| formula | case | theory | Bader charge of the Cd atom [e] | outward displacement of the Cd atom [Å] | length of the Cd atom's shortest bond to the surface [Å] | number of the Cd atom's remaining bonds to the surface |
|---|---|---|---|---|---|---|
| CdF2 (111) | top Cd atom (originally bonded to 7 F) carrying 1 Cl (the surface has 1 F fewer), surface area of 1.50 nm² per cell | r2SCAN+rVV10 | 1.48 | 0.02 | 2.29 | 6 |